Crystal  System  Theory  Remark  Result
reaction Rh(EtCp)(cod)* → Rh(cyclo[C(CHCH3)CHCHCHCH])(cod)* + H* on Rh(111) precovered with 7.6 O per nm²  1.57 nm² cell, cod: 1,5-cyclooctadiene  harmonic transition-state theory on RPBE//rev-vdW-DF2  includes a transfer of charge that depends on the cell, and is probably overstated; the layer has a lower arrangement that the search missed; the layer rearranges into a higher form than its reference, and a lower one may exist; the search may have missed a lower arrangement of the layer; may be too fast, as any rise to the separated fragments isn't counted; the reactant is unbound in this method, so this means little  log10(kf/s⁻¹) at 200 °C -7.4; log10(kf/s⁻¹) at 300 °C -4.0; log10(kf/s⁻¹) at 400 °C -1.6
decomposition of adsorbed C5H5 to adsorbed cyclo[CCHCHCHCH] and adsorbed H over Al/Ru-terminated RuAl(110)  -  harmonic transition-state theory on RPBE//rev-vdW-DF2  -  log10(kf/s⁻¹) at 200 °C 8.4; log10(kf/s⁻¹) at 300 °C 9.2; log10(kf/s⁻¹) at 400 °C 9.8; log10(k_rev/s⁻¹) at 300 °C, per site at unit coverages 8.5
I transfer from adsorbed SiH₂I₂ to the surface, leaving adsorbed SiH₂I, on Si-terminated C54-TiSi₂(111) already bearing 3.7 N(CH₃)₂ per square nanometer  cell cross-section 1.36 nm^2  harmonic transition-state theory on rev-vdW-DF2  this method missed its lab check on clean surfaces' barriers; it may split as it lands; the layer rearranges into a higher form than its reference, and a lower one may exist  log10(kf/s⁻¹) at 200 °C 5.8; log10(kf/s⁻¹) at 300 °C 7.0; log10(kf/s⁻¹) at 400 °C 7.8
reaction Ir(cod)(Cp)* → Ir(cyclo[CCH2CH2CHCHCH2CH2CH])(Cp)* + H* on Ir(211) precovered with 7.7 NH per nm²  1.82 nm² cell, cod: 1,5-cyclooctadiene  harmonic transition-state theory on RPBE//rev-vdW-DF2  an adsorbate's ring lies on the surface, and has nearly left its metal; may be too fast, as any rise to the separated fragments isn't counted; the reactant is unbound in this method, so this means little  log10(kf/s⁻¹) at 200 °C 13.0; log10(kf/s⁻¹) at 300 °C 13.1; log10(kf/s⁻¹) at 400 °C 13.1
loss of one O atom from adsorbed HCOOH to the Mo(321) surface, leaving CHOH* and O*, at a bromine precoverage of 6.3 atoms per nm²  cell cross-section 1.11 nm^2  harmonic transition-state theory on RPBE//rev-vdW-DF2  the reactant is unbound in this method, so this means little  log10(kf/s⁻¹) at 200 °C 9.5; log10(kf/s⁻¹) at 300 °C 10.2; log10(kf/s⁻¹) at 400 °C 10.6
the reaction TaH(NH3)Cp2* → TaHCp2* + NH3* on N-terminated ε-TaN(10-11)  -  harmonic transition-state theory on rev-vdW-DF2  this method missed its lab check on barriers; an adsorbate's ring lies on the surface, and has nearly left its metal; the barrier may be far too high, as the path may not begin at the reactant's lowest pose  log10(kf/s⁻¹) at 200 °C 5.3; log10(kf/s⁻¹) at 300 °C 6.7; log10(kf/s⁻¹) at 400 °C 7.7; log10(k_rev/s⁻¹) at 300 °C, per site at unit coverages -8.0
SiH₃N(CH₃)₂* → N(CH₃)₂* + SiH₃* on iPr-amd-precovered (1.3 nm⁻²) Ni/Si-terminated NiSi(111)  1.54 nm² cell, iPr-amd: N,N'-diisopropylacetamidinate  harmonic transition-state theory on optB88-vdW//rev-vdW-DF2  the same calculation in rev-vdW-DF2 missed its lab check on clean surfaces' barriers; an adsorbed state may be short-lived; only an estimate, as no saddle converged; may be too fast, as any rise to the separated fragments isn't counted  log10(kf/s⁻¹) at 200 °C 11.1; log10(kf/s⁻¹) at 300 °C 11.4; log10(kf/s⁻¹) at 400 °C 11.7
reaction Hf(CH2)(CH3)Cp2* → Hf(CH3)Cp2* + CH2* on Hf/N-terminated HfN(100)  -  harmonic transition-state theory on r2SCAN+rVV10//rev-vdW-DF2  the same calculation in rev-vdW-DF2 missed its lab check on barriers  log10(kf/s⁻¹) at 200 °C 0.7; log10(kf/s⁻¹) at 300 °C 2.6; log10(kf/s⁻¹) at 400 °C 3.9; log10(k_rev/s⁻¹) at 300 °C, per site at unit coverages 4.5
Co(CH₃N(CH₂)CH₂CH₂N(CH₃)CH₃)Cl₂* → CoCl₂* + CH₃N(CH₂)CH₂CH₂N(CH₃)CH₃* on CoSi₂(110) (mixed Co/Si termination)  -  harmonic transition-state theory on rev-vdW-DF2  this method missed its lab check on barriers  log10(kf/s⁻¹) at 200 °C 10.6; log10(kf/s⁻¹) at 300 °C 11.4; log10(kf/s⁻¹) at 400 °C 11.9; log10(k_rev/s⁻¹) at 300 °C, per site at unit coverages 11.0
reaction Ru(EtCp)(dmpd)* + O* → Ru(EtCp)* + CH3C(CH2)CHC(CH3)CH2O* on Ru(10-11)  dmpd: 2,4-dimethylpentadienyl  harmonic transition-state theory on RPBE//rev-vdW-DF2  only an estimate, as no saddle converged  log10 of the site-normalized forward rate constant in s⁻¹ at unit coverages, 200 °C 8.3; log10 of the site-normalized forward rate constant in s⁻¹ at unit coverages, 300 °C 9.1; log10 of the site-normalized forward rate constant in s⁻¹ at unit coverages, 400 °C 9.7; log10(k_rev/s⁻¹) at 300 °C, per site at unit coverages -7.0
cleavage of Si₂H₆* into SiH₃SiH₂* + H* on a NiSi₂(111) slab terminated by Si and pre-covered by 1.7 PF₃ per nm²  cell cross-section 1.15 nm^2  harmonic transition-state theory on RPBE//rev-vdW-DF2  the reactant is unbound in this method, so this means little  log10(kf/s⁻¹) at 200 °C 5.5; log10(kf/s⁻¹) at 300 °C 6.6; log10(kf/s⁻¹) at 400 °C 7.4
cyclopentadienyl detachment step on Al–Rh-terminated RhAl(110) (Al(N(CH₃)₂)2(Cp)* → Al(N(CH₃)₂)2* + (Cp)*)  -  harmonic transition-state theory on optB88-vdW//rev-vdW-DF2  the same calculation in rev-vdW-DF2 missed its lab check on barriers; an adsorbate's ring lies on the surface, and has nearly left its metal; an earlier saddle may be higher  log10(kf/s⁻¹) at 200 °C 13.0; log10(kf/s⁻¹) at 300 °C 13.1; log10(kf/s⁻¹) at 400 °C 13.1